Computed values

With DFT-r2SCAN, we obtain for In3Ga2P2Sb3 [C2] an enthalpy of formation of -0.3 eV per atom.
With r²SCAN+D4, we obtain for In4AlPAs4 [Imm2, no. 44] an enthalpy of formation of -0.4 eV per atom.
Calculations on LaAg2Au2In [Imm2, no. 44] with MACE-MPA-0 (machine-learned potential) yield an enthalpy of formation of -0.4 eV per atom.
With MACE-MPA-0 (machine-learned potential), we obtain for Ti6Al2C [P-62m, no. 189] an enthalpy of formation of -0.3 eV per atom.
Calculations on BeCu2GeSe4 [I-42m, no. 121] with MS-PBEl (remark: doubtful: it includes the strain energy of another functional's geometry) yield an enthalpy of formation of -0.3 eV per atom.
Calculations on InAlPAs [P3m1] with DFT-r2SCAN yield an enthalpy of formation of -0.5 eV per atom.
Calculations on Pd4Al3 [Immm] with TM yield an enthalpy of formation of -0.7 eV per atom.
With DFT (LDA), we obtain for TaIrGe [F-43m, no. 216] (remark: doubtful: it includes the strain energy of another functional's geometry) an enthalpy of formation of -0.6 eV per atom.
Calculations on Pb3SnTe4 [C2/m, no. 12] with DFT (LDA) yield an enthalpy of formation of -0.3 eV per atom.
With DFT-r2SCAN, we obtain for TaNbGe2Si2 [C2/m] an enthalpy of formation of -0.3 eV per atom.
With MACE-MPA-0 (machine-learned potential), we obtain for GaGe2Sb [I-42d, no. 122] an enthalpy of formation of 0.1 eV per atom.
With rVV10, we obtain for GaAl4As3Sb2 [R3m, no. 160] (remark: doubtful: it includes the strain energy of another functional's geometry) an enthalpy of formation of -0.3 eV per atom.
Calculations on Sr4Ag3AuBi4 [Cm, no. 8] with DFT-PBEsol yield an enthalpy of formation of -0.7 eV per atom.
Calculations on Hf2ZrSe6 [R-3, no. 148] with RPA@r²SCAN yield an enthalpy of formation of -1.5 eV per atom.
With DFT-r2SCAN, we obtain for ZnGa2STe2Se [P1, no. 1] an enthalpy of formation of -0.6 eV per atom.
With DFT-r2SCAN, we obtain for Cs2CaMgP2 [P-4m2, no. 115] an enthalpy of formation of -0.9 eV per atom.